Compound  Case  Functional  Remark  Nuclear quadrupole coupling constant C_Q of ⁶⁷Zn [MHz]
low-density amorphous InGaZnO4 (5.53 g/cm³)  Zn atom (bonded to 4 O at 1.91 to 2.03 Å), defect-free quenched configuration #7  LAK on r²SCAN geometries  such values missed their lab check; a learned potential made the glass; the sign means little, as η is near 1  22.0